Computed values

α-cristobalite SiO2(101) with 4.9 single silanols per nm², reaction O-TaCl2(OH)2* + H2O → O-TaCl(OH)3* + HCl (co-reactant's ligand exchange; following O-H* + TaCl5 → O-TaCl4* + HCl and then O-TaCl4* + H2O → O-TaCl3(OH)* + HCl and then O-TaCl3(OH)* + H2O → O-TaCl2(OH)2* + HCl; the grafted Ta is bonded to one O and one OH of the surface), 1.63 nm² cell | transition-state theory on r2SCAN+rVV10 (remark: this method missed its lab check on barriers; the products lie above the transition state; the saddle may be that of another motion) | log10 of the gas-surface reaction rate per available site (s⁻¹) at a reactant partial pressure of 1 Torr and 100 °C: 1.9 | log10 of the gas-surface reaction rate per available site (s⁻¹) at a reactant partial pressure of 1 Torr and 200 °C: 2.0 | log10 of the gas-surface reaction rate per available site (s⁻¹) at a reactant partial pressure of 1 Torr and 300 °C: 2.0 | log10 of the gas-surface reaction rate per available site (s⁻¹) at a reactant partial pressure of 1 Torr and 400 °C: 2.0 | log10(k/s⁻¹) from the adsorbed state at 100 °C: 2.2 | log10(k/s⁻¹) from the adsorbed state at 200 °C: 4.5